| Compound | Space group | Case | Method | Remark | ΔE$_{f}$ [eV] |
|---|---|---|---|---|---|
| In$_{2}$Al$_{2}$N$_{3}$P | Pm | neutral antisite Al on the In sublattice (next to 2 N and 2 P), -2.4% biaxial strain in the (001) plane of the ordered structure, 32-atom supercell, referenced to the pure elements | optB88-vdW | doubtful: it includes the strain energy of another functional's geometry | -3.81 |
| SrPtAl6 | P4/mmm | neutral Al vacancy (5-fold site), 32-atom cell, from the pure elements | r2SCAN | doubtful | 1.36 |
| Hf$_{2}$Ta$_{2}$C$_{3}$N | Pmmm | neutral antisite Ta on the Hf sublattice (next to 4 C and 2 N), relative to the pure elements, supercell of 32 atoms | HSE06 | doubtful: it includes the strain energy of another functional's geometry | 1.24 |
| Pb6SSeTe4 | P1 | neutral tellurium monovacancy (site 3 of 4), 36-atom simulation cell, with respect to the elemental phases | LDA | doubtful: it includes the strain energy of another functional's geometry | 2.18 |